First-principles data

Q: What does PBEsol give for NiSi$_{2}$Zr(001) in Cmcm (film 9.6 angstroms in thickness)?
A: The surface energy is 1.71 J/m².

Q: What does HSE06 give for the (100) surface of Mg2C3 in Pnnm (7.9 Å film)?
A: The surface energy is 1.45 J/m².

Q: What does r2SCAN+SOC give for PdRh$_{2}$(0001) in P$\bar{3}$m1 (film 6.6 angstroms in thickness)?
A: The surface energy is 2.46 J/m².

Q: What does optB86b-vdW give for AlAsInSb(110) in Pmn2$_{1}$ (film 15.0 angstroms in thickness) (remark: doubtful: it includes the strain energy of another functional's geometry)?
A: The surface energy is 0.59 J/m².

Q: What does r2SCAN give for HfN$_{2}$Sc(11$\bar{2}$0) in R$\bar{3}$m (film 7.9 angstroms in thickness)?
A: The surface energy is 3.09 J/m².

Task: estimate the PBEsol result for the (001) surface of BaSr in Fd-3m (9.6 Å film).
Answer: surface energy 0.37 J/m²

Task: estimate the MACE-MPA-0 (machine-learned potential) result for the (110) surface of Ru2GeSn in P4/mmm (4.4 Å film).
Answer: surface energy 1.10 J/m²

Task: estimate the r2SCAN result for the (101) surface of BaPbCl4 in P4/mmm (8.2 Å film).
Answer: surface energy 0.19 J/m²